DFT results

Within OFR2, neutral As_Pd in Sr3Pd2As3 (space group P21/m) (32-atom supercell, referenced to the pure elements) (remark: doubtful: it includes the strain energy of another functional's geometry) is found to have an E_f of 0.91 eV.
Neutral v_Te (site 2 of 5) in CdZn5SeTe5 (space group Cm) (36-atom supercell, referenced to the pure elements) was studied in DFT (r2SCAN) (remark: doubtful: it includes the strain energy of another functional's geometry), where its E_f equals 2.66 eV.
Neutral H_i in Ga5NPAs3 (space group Cm) (30-atom supercell, referenced to the pure elements) was studied in DFT-PBEsol, where its E_f equals -0.31 eV.
Within r2SCAN+D3(BJ)-ATM, neutral v_S (site 8 of 8) in MgHg2Zn5S8 (space group P3m1) (48-atom supercell, referenced to the pure elements) is found to have an E_f of 4.24 eV.